monoclinic Sc₂Cu₂S₂TeSe (space group Cm) was studied in N12, where its ΔE_mix vs. C2/m ScCuSSe and C2/m ScCuSTe equals 10.76 meV/atom.